First-principles data

crystal  symmetry  functional  remark  result
rhombohedral Cu₂Bi₃I₂  R3̄m, rhombohedral  vdW-DF-cx  -  energy of formation 0.10 eV/atom
cubic ScRu₂Sb  Fm3̄m, cubic  hybrid DFT (HSE06)  -  calculated band gap 0.22 eV
GdBi10CrGe12Te36  C2  r2SCAN+rVV10  the magnetic order is undecided  largest atomic moment 7.05 μB; magnetisation 0.06 T; lead of parallel spins over the best other order 0.0 meV per magnetic atom
Co16Al14SiB  Cm  DFT (r2SCAN)  -  bulk modulus 190 GPa